DFT results

PBEsol on r2SCAN+rVV10 geometries run on (Nd, H) co-doped anatase TiO2 (1 Nd_Ti + 1 H_i in 16 f.u.), lowest-energy config. found, stress = 0, SG Pm, ideal anatase axes a ≤ b (remark: not checked against measurements) finished: mean Born effective charge of Ti along a = 6.29 e, mean Born effective charge of Ti along b = 6.20 e, mean Born effective charge of Ti along c = 5.46 e, mean Born effective charge of Nd along a = 4.46 e, mean Born effective charge of Nd along b = 4.07 e, mean Born effective charge of Nd along c = 4.41 e